{"formula": "gas-phase dissociative electron attachment e⁻ + SiH3(OMe) → SiH3 + OCH3⁻", "xc": "B2GP-PLYP-D3(BJ)//ωB97X-D3(BJ)", "remark": "not checked against measurements", "thermochemical threshold energy at 0 K [eV]": 3.19}